Ca<sub>2</sub>GaSe<sub>4</sub> [P2<sub>1</sub>/c, monoclinic] was studied in HSE, where its theoretical least direct gap equals 1.51 eV and its theoretical band gap with spin-orbit coupling equals 1.46 eV.

Within r2SCANh, černýite (CCdTS) is found to have a theoretical least direct gap of 0.98 eV, a density of 4.77 g/cm³ and an energy above competing phases of -13 meV/atom. Measurements on Cu2CdSnS4 (I-42m) find an optical gap of 1.37 eV and a density of 4.75 g/cm³ (tetragonal, experimental).

Within HSE, LiCaN [Pnma, orthorhombic] is found to have a theoretical least direct gap of 2.44 eV.

Within HSE, Nd<sub>2</sub>MnRhO<sub>6</sub> [P2<sub>1</sub>/c, monoclinic] (remark: 4f levels left out) is found to have a theoretical least direct gap of 1.99 eV.

PbCd<sub>2</sub>O<sub>4</sub> [Pbam, orthorhombic] was studied in r²SCAN, where its theoretical least direct gap equals 0.39 eV.

rock-salt CdS [Fm-3m] was studied in HSE, where its theoretical least direct gap equals 2.77 eV, its theoretical band gap with spin-orbit coupling equals 1.23 eV, its density equals 5.92 g/cm³ and its energy above competing phases equals 136 meV/atom. Measurements on CdS (P63mc) find a band gap of 2.4 eV (295 K). Measurements on CdS (phase not stated) find a band gap of 2.4 eV (bulk crystal) and a density of 4.82 g/cm³ (single crystal, hexagonal, class 6mm).

MgCd<sub>4</sub>Te<sub>5</sub> [I-4m2, tetragonal] was studied in HSE, where its theoretical least direct gap equals 1.85 eV.

Ba<sub>6</sub>Si<sub>2</sub>O [P2<sub>1</sub>/c, monoclinic] was studied in HSE, where its theoretical least direct gap equals 0.33 eV.

RbGd<sub>2</sub>CuSe<sub>4</sub> [Cmcm, orthorhombic] was studied in HSE, where its theoretical least direct gap equals 1.90 eV and its theoretical band gap with spin-orbit coupling equals 1.70 eV.

Within HSE, La<sub>2</sub>FeO<sub>5</sub> [P2<sub>1</sub>/c, monoclinic] is found to have a theoretical least direct gap of 2.10 eV, a density of 5.64 g/cm³ and an energy above competing phases of 73 meV/atom.

NiGeTeO<sub>6</sub> [P-31c, trigonal] was studied in r2SCAN+U, where its theoretical least direct gap equals 3.29 eV and its theoretical band gap with spin-orbit coupling equals 2.92 eV.

Cs<sub>3</sub>AcF<sub>6</sub> [P2<sub>1</sub>/c, monoclinic] was studied in HSE, where its theoretical least direct gap equals 7.52 eV.